DFT results

* HfIn2, slab model of the (010) surface, ≈14-Å-thick layer: HISS computed band gap 0.0 eV
* Ge2ZnO2Cl2 (P-1): r2SCAN+rVV10 computed band gap 2.7 eV
* AgZnVO4 (1 0 0) surface (I-4), film thickness 12.6 Å: HISS computed band gap 4.5 eV
* LaScAl2 (1 1 0) surface (P4/mmm), film thickness 5.0 Å: hybrid DFT (HSE06) computed band gap 0.0 eV
* ErPdAsP (P4/nmm): DFT-PBEsol computed band gap 0.0 eV
* Ba2Sr2Zn, slab model of the (001) surface, around 13 Å in thickness, indices relative to the ordered structure's axes, outermost Sr exchanged for Ca: hybrid DFT (HSE06) computed band gap 0.0 eV
* Pd5Zn2Si (1 0 0) surface (Pbam), film thickness 10.7 Å: HSE12s computed band gap 0.0 eV
* V5Ge (1 0 0) surface (Cmmm), film thickness 4.1 Å: hybrid DFT (HSE06) computed band gap 0.0 eV